Calculated properties

rev-vdW-DF2 run on I* on EtCp-precovered Ru(0001) (1.9 EtCp/nm²), simulation cell of 1.59 nm² in the surface plane (remark: this method missed its lab check on clean surfaces; the clean surface's cell may differ in width) finished: change in adsorption energy from the clean surface (positive if weaker) = 0.14 eV
optB88-vdW//rev-vdW-DF2 run on MoH2Cp2 adsorbed on Mo(110) precovered with 6.8 O per nm², 1.75 nm² cell (remark: the same calculation in rev-vdW-DF2 missed its lab check on clean surfaces; an adsorbate's ring lies on the surface, and has nearly left its metal; an adsorbed state may be short-lived; it may split as it lands) finished: change in adsorption energy from the clean surface (positive if weaker) = 0.68 eV